Calculated properties

compound & system & theory & avg. Rh-Cl bond length, deposit–substrate [angstrom] \\
\hline
Pnma Rh2Si(010) with one adsorbed Cl atom per cell & 80 Å² surface cell & DFT-r2SCAN & 2.49 \\